crystal; space group; method; remark; enthalpy of formation [eV atom⁻¹]
Ba1 Cd2 P2; P-3m1; LDA; -; -0.62
Hf1 O8 Si1 Ti2; Pmm2; PBE; doubtful: it includes the strain energy of another functional's geometry; -3.01
GeSi4C5; I-4m2; PBEsol; -; -0.13
Br1 Co2 P1; R3m; PBE; -; 0.01
Cs2In2Br3Cl3; Fmm2; SevenNet-0 (machine-learned potential); -; -1.45
Cu1 Pb2 S3; P-6; PET-OMat-S (machine-learned potential); -; -0.19
Re1 V4 W3 Zr4; C2/m; PET-OMat-S (machine-learned potential); -; -0.17
ordered PbSe0.5Te0.5; R-3m; MACE-MPA-0 (machine-learned potential); -; -0.50
N3 Sc2 Y1; P2_1/m; PET-OMat-S (machine-learned potential); -; -1.86
F1 K2 Te2 Y1; Cmmm; PBEsol; -; -1.66
Fe3Co4Pt; I4/mmm; LDA; -; 0.03
Ag2 Fe1 Na1 O3; P4_2/mnm; PBE+U; -; -0.97